Compound, Symmetry, System, Theory, Remark, Isotropic ¹⁷O hyperfine coupling a [MHz], Axial ¹⁷O hyperfine coupling b (A∥ = a + 2b) [MHz]
beta-Ga2O3, C2/m, "Ge on Ga's site next to Zn on Ga's site, charge +1, spin 1/2, on the Ga site with 4 O at a mean 1.84 Å and the Ga site with 4 O at a mean 1.84 Å, about C1 symmetry, nucleus: O with 3 Ga at 1.87 to 2.02 Å, 2.41 Å from the atom with the most spin", r²SCAN on HSE06 geometries, in a test radical the isotropic part was over 25% off the all-electron value, -56.5, -40.7